Computed values

ordered Cd$_{0.75}$Hg$_{0.25}$Se [R3m, No. 160] / r2SCAN+rVV10 / formation energy per atom: -0.6 eV per atom
ordered Mg$_{0.5}$Hg$_{0.5}$O [C2/c, No. 15] / DFT-r2SCAN / formation energy per atom: -1.7 eV per atom
CaOS$_{3}$Sr$_{3}$ [Amm2, No. 38] / MACE-MPA-0+D3(BJ) (machine-learned potential) / formation energy per atom: -2.4 eV per atom
LuMoN$_{3}$ [Ama2, No. 40] / PET-MAD-S 1.6 (machine-learned potential) / formation energy per atom: -1.1 eV per atom
Sr2CP2ClBr [Cm] / DFT-PBEsol / formation energy per atom: -1.1 eV per atom
Ag$_{3}$Al$_{2}$Au$_{3}$ [P$\bar{6}$2m, No. 189] / DFT (LDA) (remark: doubtful: it includes the strain energy of another functional's geometry) / formation energy per atom: -0.2 eV per atom
GeSb2Se4 [R-3m] / DFT (LDA) / formation energy per atom: -0.2 eV per atom
ordered Au$_{5}$Sn$_{0.5}$Ge$_{0.5}$ [P$\bar{1}$, No. 2] / vdW-DF-cx (remark: doubtful: it includes the strain energy of another functional's geometry) / formation energy per atom: 0.0 eV per atom
AgGe$_{2}$NaPt [I$\bar{4}$m2, No. 119] / SevenNet-0 (machine-learned potential) / formation energy per atom: -0.2 eV per atom
AgSbZn [P4/nmm, No. 129] / DFT-r2SCAN / formation energy per atom: 0.1 eV per atom
WP [P63/mmc], started as NiAs type / PET-OMAD-S (machine-learned potential) / formation energy per atom: -0.4 eV per atom
Co$_{2}$InTi [Fm$\bar{3}$m, No. 225] / r2SCAN+rVV10 (remark: doubtful) / formation energy per atom: -0.3 eV per atom
lithium tetraselenophosphate (Li$_{3}$PSe$_{4}$) [Pmn2$_{1}$, No. 31] / DFT-PBEsol / formation energy per atom: -0.8 eV per atom
In4N2PAs [P3m1] / r2SCAN-L / formation energy per atom: 0.0 eV per atom
Ag$_{4}$TiY [Cmmm, No. 65] / SCAN / formation energy per atom: -0.2 eV per atom
Al$_{3}$O$_{8}$ScZn$_{2}$ [R$\bar{3}$m, No. 166] / MACE-MPA-0 (machine-learned potential) / formation energy per atom: -2.8 eV per atom